Computed values

MS2 gives Cd2MgSe3(11-20) in P-3m1, #164 (7.9 Å thick film) (remark: doubtful: it includes the strain energy of another functional's geometry) a surface energy of 0.56 J m⁻².
HSE06 hybrid DFT predicts that Al6Ga12O2N13As3 in P3, #143 (long dopant–dopant distance) has a N(E) within ~0.4 eV of EF of 0.072 states/eV per atom.